PBEsol ΔSCF on r2SCAN geometries predicts that an Al dopant on a Zn site adjacent to a vacancy on the Zn sublattice in monoclinic InGaZnO4 (indium gallium zinc oxide) [No. 10] (Ga and Zn ordered in rows, charge -1, atom: O with 1 Al at 1.82 Å and 2 Ga at 1.93 to 1.94 Å, 1.8 Å from the defect) (remark: such values missed their lab check) has a ΔEB(O 1s) relative to the same site in the perfect lattice of -0.36 eV and a ΔEB(O 1s) relative to the perfect-crystal O site average of -0.09 eV.